1. orthorhombic Cs$_4$PbSnBi$_4$ [I222]: HSE06 net magnetization 0.00 Bohr magnetons per atom
2. monoclinic Te$_2$Cl [C2/m]: diffusion Monte Carlo on cohesion (with LDA's fixed nodes) diffusion Monte Carlo cohesive energy 2.20 eV per atom
3. hexagonal KAuSn [P6$_3$/mmc]: PBE formation enthalpy -0.24 eV per atom
4. double perovskite Ca$_2$ScOsO$_6$: r2SCAN with spin-orbit coupling angle of spin canting 1.67 deg, net canted moment per magnetic ion 0.074 Bohr magnetons